Simulation summary

formula & space group & case & theory & remark & result \\
\hline
Si$_{27}$C$_{18}$O$_{45}$H$_{54}$ supercell representing low-k OSG (SiCOH) with 2 terminal methyls per 3 Si & - & one NH3 molecule, bottleneck geometry for a single cell: centre to nearest atom of the empty glass 1.89 Å, shortest guest–glass separation H···H 1.87 Å & PBE0-D3(BJ) on r²SCAN+rVV10 geometries & not checked against measurements; the glass is a bond-switching model; a lower path may be missing & activation energy of permeability (peak of the lowest-barrier path across the glass, gas-phase reference) 0.42 eV; migration barrier from the lowest-energy site to the highest saddle point on the most favorable path through the glass 0.73 eV \\
isolated system of one neutral krypton atom and one neutral rubidium atom & - & for the lowest-energy unrestricted determinant found & scalar-relativistic r²SCAN & - & 2M_S at R = 3.5 Å 1; 2M_S at R = 3.75 Å 1 \\
clean Si(100)-p(2×2) surface with asymmetric dimers & - & C atom (bonded to 3 H and N) of intact adsorbed HNEtMe, θ = 0.85 nm⁻² & PBEsol ΔSCF on r²SCAN+rVV10 geometries & - & E$_B$(C 1s) (adsorbate-free surface E$_{vac}$ = 0, calibrated to one experimental line) 291.30 eV \\
Ge_B next to an adsorbed H atom in freestanding single-layer h-BN & - & - & r²SCAN+rVV10 & - & stable charge state at midgap Fermi level 0.00 e \\
gas-phase dissociative ionization e⁻ + SiMe2(OSiH3) → SiMe2 + SiH3O⁺ (rearranged) + 2 e⁻ & - & - & PBE0-D3(BJ)//ωB97X-D3(BJ) & not checked against measurements & thermochemical onset at 0 K 10.85 eV \\
O-site N in amorphous In-Ga mixed oxide ([In]:[Ga] = 1:1) & - & fourfold oxygen site, bonds of 1.89, 1.92 and 2.20 Å to Ga and 2.16 Å to In before defect formation & HISS & a learned potential made the glass; not checked against measurements, and a related check on crystals missed; a single hole may be bound too weakly; one site in one model; includes a lasting rearrangement of the glass & (+1/0) charge transition level below the CBM 1.26 eV; (+1/0) charge transition level above the VBM 2.53 eV \\
glassy InGaZnO$_4$ & - & O atom (neighbours Ga at 1.85 Å (which has 4 O), Ga at 1.90 Å (3 O), Zn at 2.27 Å (5 O), In at 2.36 Å (5 O); 2.69 Å from the defect) at an O vacancy (charge +1; the missing O was bonded to 2 In and 1 Ga; nearest metals Ga at 1.9 Å, In at 2.1 Å, In at 3.0 Å, Ga at 3.7 Å and Ga at 3.7 Å) & r2SCAN & a learned potential made the glass; it may ionize in a larger cell; this form is never the stable one in HSE06 & s-channel spin population in the atom's projector augmented-wave sphere 0.014 electrons; spin-up minus spin-down p occupancy of the atom's PAW sphere 0.067 electrons \\
gas-phase reaction Rh(hfac)(CO)2 + H2 → RhH(CO)2 + Hhfac & - & hfac: hexafluoroacetylacetonato & CCSD(T)//PBE0-D3(BJ) & not checked against measurements; the saddle lies below the separated products; oxidative addition wasn't searched & one-step activation enthalpy at 298 K relative to the separated reactants 113.5 kJ mol⁻¹ \\
dissociative ionization of gaseous Si(OH)$_2$ to Si(OH)⁺ + OH + 2e⁻ by electron impact & - & - & r²SCAN-D4//ωB97X-D3(BJ) & not checked against measurements & thermochemical onset at 0 K 12.02 eV \\
the gas-phase dissociative ionization e⁻ + MoO(acac)2 → MoO(acac) + acac⁺ (rearranged) + 2 e⁻ & - & acac: acetylacetonato & PBE0-D3(BJ)//ωB97X-D3(BJ) & not checked against measurements; a ground state's spin is unsure & thermochemical onset at 0 K 12.51 eV \\
gas-phase dissociation tBuBr → tBu + Br & - & parent molecule: tert-butyl bromide & PBE0-D3(BJ)//ωB97X-D3(BJ) & not checked against measurements & BDE at 0 K 2.84 eV \\
hydroxylated ($\bar{1}$11) surface of monoclinic HfO$_2$ with 2.3 terminal and 2.3 bridging OH groups per nm² & - & O atom (in C2F3O2; bonded to C, and to Hf of the surface; one of 2 alike) of the adsorbed product of the step OH* + CF3COOH → O2CCF3* + H2O, θ = 0.76 nm⁻² & PBEsol ΔSCF on r²SCAN+rVV10 geometries & not checked against measurements; the product may have lower forms & O 1s binding energy shift relative to O bonded to C in gas-phase CF$_3$COOH -1.87 eV \\
Mo$_2$N(001) slab (β phase, Mo/N termination) with Mo(NH$_2$)F adsorbed & - & - & RPBE//rev-vdW-DF2 & the same calculation in rev-vdW-DF2 missed its lab check & formation energy taking Mo(s), HF(g), NH$_3$(g) and H$_2$(g) as the reference states -0.83 eV \\
TiN (100), bare & - & reaction HfCl4 → HfCl3* + Cl*, lateral cell area 1.16 nm², under 10 Pa of gas & transition-state theory on optB88-vdW//r²SCAN+rVV10 & r2SCAN+rVV10 missed its lab check on sticking probabilities & E$_a$(from adsorbed state, 250 °C) in the Arrhenius rate law 1.51 eV; log10 k$_{fwd}$ (k$_{fwd}$ in s⁻¹, adsorbed reactant) at 250 °C -1.1; log10(k$_{rev}$/s⁻¹) at 250 °C 11.2; log10 of the forward rate per site in s⁻¹ at 250 °C, ignoring the reverse reaction -1.1 \\
Cu & Fm-3m & solute In on the (111) surface, unreconstructed, with the B step (close-packed, with a triangular microfacet), on the vicinal (332) surface with terraces 11.7 Å wide, one In per 7.6 Å of step, with In attached to the step as an adatom & PBEsol & - & height relative to the unrelaxed step edge 0.15 Å; lateral position relative to the bulk-terminated step edge (lower-terrace side positive) 2.28 Å; closest In-Cu contact 2.66 Å \\
lutetium and niobium co-doped HfO$_2$, antipolar orthorhombic phase (Pbca), at 3.12% and 3.12% of cation sites, respectively & - & fully relaxed Hf$_{30}$LuNbO$_{64}$ supercell, one special quasi-random structure & PBEsol & not checked against measurements & total energy difference with respect to the polar Pca2_1 polymorph -16.7 meV per formula unit \\
gaseous trifluoroacetic acid (CF3COOH) & - & C atom (bonded to 3 F and C), isolated molecule & HSE06 ΔSCF on r²SCAN+rVV10 geometries & - & C 1s XPS binding energy on the vacuum scale with single-line experimental calibration 299.38 eV; C 1s core-level shift with respect to C bound to 4 H atoms in gaseous CH$_4$ 8.54 eV \\
one H2 molecule on free-standing monolayer 1H-MoS2 with one Mo vacancy & - & dissociated and chemisorbed & r²SCAN+rVV10 & one such state, which may not be the lowest & distance between the center of mass and the sheet midplane 0.00 Å; lateral COM distance from the defect centre 0.62 Å; Bader charge of the molecule's atoms together 0.11 e; minimum H(molecule)–S(membrane) separation 1.36 Å; H-H distance between the molecule's formerly bonded atoms 2.622 Å; maximum atomic displacement in the sheet 0.10 Å \\
single Pd atom adsorbed on Ru(0001) & - & no reaction with the surface & PBEsol & the same calculation in r2SCAN+rVV10 missed its lab check & energy gain on adsorption of an isolated atom, E(slab) + E(free atom) − E(adatom/slab) 4.11 eV \\
B1 magnesium oxide & - & Al in an interstitial position (Al$_{\mathrm{i}}$), atoms exchanged with reservoirs of the pure elements & r²SCAN with HSE06 band edges & a lower state may be missing; an unsure finite-size correction; not checked against measurements & formation energy (E$_F$ = E$_g$/2) 5.77 eV; most stable charge state with the Fermi level at midgap 3 e \\
the reaction CH2OH* → CH2* + OH* on Si-terminated NbSi2(10-12) & - & - & harmonic transition-state theory on RPBE//rev-vdW-DF2 & - & log10(k$_f$/s⁻¹) at 200 °C 6.6; log10(k$_f$/s⁻¹) at 300 °C 7.8; log10(k$_f$/s⁻¹) at 400 °C 8.6; log10 of the reverse rate constant in s⁻¹ at 300 °C, per site at unit coverages -4.9 \\
uncovered Cu(111) vs. NH$_2$/NH-terminated amorphous Si$_3$N$_4$ (4.3 and 4.3 per nm² respectively) & - & initial uptake of tetrakis(tert-butoxo)hafnium after the inhibitor butanethiol (100 Pa; a full layer wherever it stays), precursor pressure of 10 Pa & transition-state theory on rev-vdW-DF2//r²SCAN+rVV10 (no better than guessing on published processes) & this method missed its lab check on sticking probabilities; first steps on ideal surfaces, not a film's selectivity; one patch of a glass that a learned potential made; the limits are for a further step that takes 1 s or no time; the slab has a lower form; this approach missed its lab check on selectivity; uptake on Cu(111) is rough & lower limit of log10 r$_{uptake}$(Cu(111)) − log10 r$_{uptake}$(Si$_3$N$_4$) at 150 °C -49.5; lower limit of log10 r$_{uptake}$(Cu(111)) − log10 r$_{uptake}$(Si$_3$N$_4$) at 250 °C -39.8; upper limit of the log10 uptake-rate ratio Cu(111)/Si$_3$N$_4$ at 150 °C -28.3; upper limit of the log10 uptake-rate ratio Cu(111)/Si$_3$N$_4$ at 250 °C -22.4 \\
W at the Ru(0001)/TiN(001) coincidence interface & - & substitutional on Ru (3.1 Å from the interface plane, one solute per 1.01 nm²), 16:11 commensurate cells, misorientation 4.3°, TiN strains 3.1% and -0.2% & r2SCAN & not checked against measurements; an idealized interface, with no sites tried inside the TiN & ΔE$_{seg}$ (bulk Ru substitutional reference, negative = exothermic segregation) -0.38 eV \\
GaF$_3$(01$\bar{1}$2) (5-fold-coordinated site) & - & ligand transfer F* + Al(CH3)3 → CH3* + AlF(CH3)2, which hands CH3 to a top Ga atom (originally bonded to 5 F), 2.01 nm² surface cell & ωB97M-V//r²SCAN+rVV10 & r2SCAN+rVV10 missed its lab check on barriers; no saddle was found; the barrier from the intact adsorbed state is unknown & effective barrier including desorption, defined as the largest rise from any state to a later state 1.92 eV \\
wurtzite aluminum nitride & P6$_3$mc & Mg-for-Al substitution (MgAl), net charge -1 e & PBEsol & - & minimum principal value of the onsite force-constant tensor Φ$_{ii}$ of the magnesium atom 12.5 eV/Å²; intermediate principal value of the onsite force-constant tensor Φ$_{ii}$ of the magnesium atom 14.9 eV/Å²; on-site force constant of Mg along the stiffest direction 14.9 eV/Å² \\
iridium (Ir) & Fm$\bar{3}$m & cadmium replacing iridium at the intrinsic stacking fault on the (111) plane & RPBE on r²SCAN geometries & not checked against measurements & ΔE$_{seg}$ (site adjacent to the fault plane, nearest position, negative = segregation favored) -0.281 eV \\
scandium trialuminide (Al$_3$Sc) & Pm$\bar{3}$m & P in an interstitial position (P$_{\mathrm{i}}$), most stable site, P next to 5 Al and 4 Sc, host Al displaced off the lattice sites, P taken from P2 gas & PBEsol on rescaled r²SCAN geometries & not checked against measurements & E$_{sol}$ (no ZPE) 0.78 eV; zero-point-corrected dissolution energy (zero-point term from r²SCAN) 0.81 eV \\
H$_3$O⁺-mediated Al–O bond hydrolysis in Al(OH)$_2$(H$_2$O)–OAl(OH)$_2$(H$_2$O) (Al$_2$O$_3$ cluster model) in aqueous solution & - & reactants plus 3 explicit H2O, etchant conc. 1 M, hydrolysis route & ωB97M-V/SMD//B3LYP-D4 & this method missed its lab check; the change with temperature is unreliable; the metal has fewer neighbors than in many solids, so may react far more easily than its film; the metal may hold too few waters; ωB97M-V's barriers on metals are below measured ones; forms with a further bridge, which can be much lower, were left out & effective activation Gibbs energy at 80 °C (maximum rise above the lowest preceding minimum, reactants included) 57.4 kJ mol⁻¹; log10 k (Eyring, per bond, k in s⁻¹, 80 °C, 1 M etchant) 4.4; effective activation Gibbs energy at 160 °C (maximum rise above the lowest preceding minimum, reactants included) 61.2 kJ mol⁻¹; log10 k (Eyring, per bond, k in s⁻¹, 160 °C, 1 M etchant) 5.6 \\
β-Ga2O3 & C2/m & Cu on Ga's site, on the 4i site with 6 O neighbours at a mean 2.00 Å & DD-RSH-CAM & this charge state isn't settled & r$_{min}$(Cu–O), charge state q = +2 1.91 Å; off-center displacement of Cu (charge state +2) 0.15 Å; r$_{min}$(Cu–O), charge state q = 0 1.93 Å; off-center displacement of Cu (charge state 0) 0.04 Å; r$_{min}$(Cu–O), charge state q = -1 1.96 Å; off-center displacement of Cu (charge state -1) 0.02 Å \\
gas-phase reaction of RhCl(CO) with H$_2$O giving the oxidative-addition product RhH(OH)Cl(CO) & - & - & PW6B95-D3(BJ)//ωB97X-D3(BJ) & the same calculation in ωB97M-V missed its lab check on transition metals' reaction enthalpies & ΔH of reaction at 298 K 2.9 kJ mol⁻¹ \\
TiO$_2$:Al,Ta (rutile, 1 Al_Ti + 1 Ta_Ti in 8 f.u.) & - & lowest-energy configuration found, (001) film under +2% biaxial strain, space group Cm, ideal rutile axes with a ≤ b, single domain at 0 K and constant strain & r²SCAN+rVV10 with PBEsol's Born charges and ε∞ & this method missed its lab check; the cell is polar, so this may be a frozen ferroelectric's response; undoped rutile TiO2 comes out much too soft & large-signal out-of-plane permittivity over ±1 MV/cm 93.3; through-thickness polarization induced by a 1 MV/cm field (polarity with the weaker response) 7.96 μC/cm²; dielectric energy storage density under 1 MV/cm perpendicular to the film for the stiffer field sign 3.92 J/cm³ \\
zinc-blende SiGe & F-43m & Ga on Si's site next to a vacancy of Si, an ordered alloy, net spin 1 μB at charge 0 and 0 μB at charge -1 & HISS & the same atoms are lower as another defect; the spin is unsure; may be a broken-symmetry spin state; other motions may carry the capture; one vibration describes it poorly; such barriers missed their lab check, and real ones can be far lower & ΔE$_b$ for h⁺ capture (Marcus), initial charge state -1 0.06 eV \\